Simulation summary

Ni₂PdPt₂Fe₅ (space group P4/mmm, no. 123) by optB86b-vdW => average DOS within approximately ±0.4 eV of the Fermi level 0.874 states/eV per atom, spin polarisation near the Fermi level -52.42 %, maximum local spin moment 2.823 μ_B
Ca2Rh (space group Fm-3m), (111) surface, 7.9 Å film by MS0 => work function Φ 2.53 eV
ScIn4GaN6 (space group P3), neutral In vacancy (site 1 of 2), 36-atom cell, from the pure elements by GAM (remark: doubtful: it includes the strain energy of another functional's geometry) => formation enthalpy 5.23 eV
MnCuYGe₂ (space group I-4m2, no. 119), neutral Mn monovacancy, periodic cell with 25 atoms by r²SCAN+rVV10 => average DOS within approximately ±0.4 eV of the Fermi level 0.379 states/eV per atom, spin polarisation near the Fermi level -27.57 %, total magnetization of the cell 15.28 μ_B, maximum local spin moment 3.709 μ_B
YLa₃O₆ (space group R-3, no. 148), Ca dopant on a La site, site fraction 1/12 by PBEsol => total magnetization of the cell 0.998 μ_B, maximum local spin moment 0.086 μ_B
AlZn₂AgLa₄ (space group R-3m, no. 166) by r²SCAN+SOC (remark: doubtful: it includes the strain energy of another functional's geometry) => ΔEf -0.32 eV/atom
RuPdO4 (space group Cmmm), (100) surface, 9.5 Å film by mBEEF => calculated VBM–CBM gap 0.00 eV
Ni₃Ta (space group Pm-3n, no. 223), Ti dopant on a Ta site, site fraction 1/8 by HSEsol => average DOS within approximately ±0.4 eV of the Fermi level 0.546 states/eV per atom